Computed values

Calculations on an isolated Al adatom at an Zn-alloyed B-type step edge on Al(111) (Zn in alternate edge sites) with r2SCAN+rVV10 (remark: this method missed its lab check on metal adatoms; the added element's arrangement is assumed; one such structure, met by chance) yield an Ead from the free atom, after surface incorporation or rearrangement of -3.536 eV.